Calculated properties

With PET-OMAD-S (machine-learned potential), we obtain for a neutral lanthanum monovacancy (V_La) in La2Pd4InSi3 (P-4m2, #115) (relative to the pure elements, supercell of 30 atoms) a defect formation energy of 4.01 eV.
With PBEsol+DMFT, we obtain for Co7Ni2 (P-31m, #162) a long-time d-shell moment in the paramagnet (maximum over sites) of 0.971 Bohr magnetons and a largest instantaneous d-electron local moment of 1.659 Bohr magnetons.